First-principles data

When a (113) slab of Sm2RhGe3 [Fmmm] is calculated with r²SCAN, the work function is 3.69 eV.
When a (154) slab of ScTi4N6 [Cmcm] is calculated with r²SCAN, the surface energy is 2.01 J/m2.
When Mg4CdTl3 [P4/mmm] is calculated with r²SCAN, the shear modulus is 7 GPa and the Young's modulus is 20 GPa.
When a (131) slab of Zr4CuO2 [Cmcm] is calculated with r²SCAN, the surface energy is 1.72 J/m2.
When Zn3Te2Se [Cc] is calculated with r2SCAN+rVV10 (remark: no self-trapped carrier was found), the hole self-trapping energy is 0.00 eV.
When PrBi7Zr6O24 [P1] is calculated with r²SCAN (remark: 4f levels left out), the calculated band gap is 3.31 eV.
When AgGaTeSe [Cc] is calculated with r2SCAN+rVV10, the energy of formation is -0.40 eV/atom.
We ran r²SCAN on Ca2Zn17 [R-3m] and found that its energy of formation is -0.20 eV/atom.
When ZrNi3Si2 [C2/m] is calculated with r²SCAN, the energy of formation is -0.77 eV/atom.
When dimolybdenum nitride (Mo2N) [I41/amd] is calculated with r²SCAN, the bulk modulus is 319 GPa. In experiments on Mo2N (phase not stated), the bulk modulus is 301 GPa.
When a (110) slab of full-Heusler Ru2CrGe is calculated with r²SCAN, the adsorption energy of H by r2SCAN is -0.671 eV.
We ran r²SCAN on a (001) slab of SmTiPt6 [P4/mmm] and found that its surface energy is 1.80 J/m2.
We ran r²SCAN on a (10-14) slab of SmZnPO [R-3m] and found that its surface energy is 0.70 J/m2.
We ran the study of a defect in HSE06 (with r2SCAN's lattice and size correction) on He on Li's site in ilmenite-type LiNbO3 [R-3] and found that its defect's donor level by HSE06, below the conduction-band bottom is 4.18 eV, its defect's acceptor level by HSE06, above the valence-band top is 1.43 eV and its defect's deepest level by HSE06, from the nearer band edge is 1.43 eV.
When Bi4As2Te3 [P-3m1] is calculated with rev-vdW-DF2, the energy of formation is -0.11 eV/atom.
When NaCa23Sn4O32 [Cmmm] is calculated with r2SCANh (remark: the magnetic order is undecided), the largest atomic moment is 0.16 μB and the magnetisation is 0.01 T.
We ran r²SCAN on the (100) surface of DyGaO3 [Pnma] and found that its surface energy is 1.48 J/m2.
We ran r²SCAN on a (100) slab of Sr6NbO8 [Fm-3m] (remark: may be polar) and found that its surface energy is 0.53 J/m2.
We ran r²SCAN on a (20-23) slab of delta′-niobium mononitride and found that its surface energy is 2.66 J/m2.
We ran r²SCAN on a (10-11) slab of TiMoN2 [P63/mmc] and found that its surface energy is 1.15 J/m2.
We ran r²SCAN on the (100) surface of CoNi [Pmma] and found that its work function is 5.02 eV.
We ran HSE06 on Ca4Ta6O19 [I23] and found that its calculated band gap is 4.33 eV.
When MnCo3B4 [Pm] (no spin) is calculated with r²SCAN, the calculated band gap is 0.00 eV.
We ran r2SCAN+rVV10 on BiAuTe [C2/m] and found that its volume is 29.2 Å³/atom.